Calculated properties

Calculations on Cs2CdF4 [I4/mmm] with PBE0 yield a band gap by PBE0 of 6.87 eV.

With PBE0, we obtain for B2EuF2O3 [P31m, #157] a band gap by PBE0 of 5.66 eV.